Simulation summary

DFT (LDA) predicts that V2TiSi6(001) surface (No. 21) (film 12.8 angstroms in thickness) has a WF of 4.44 eV. DFT-PBEsol predicts that a (110) film of TiRu2Ge (about 8 Å thick, with Pb for the outermost Ge) has a WF of 4.17 eV.